{"compound": "Cu₂SnGeO₆", "space_group": "Pmm2", "method": "r2SCAN+D3(BJ)", "remark": "not the ground state; doubtful: the cell and its end members may not have kept one structure", "alloy formation enthalpy from the Pmma parent compounds CuGeO₃ and CuSnO₃ [meV atom⁻¹]": 32.05}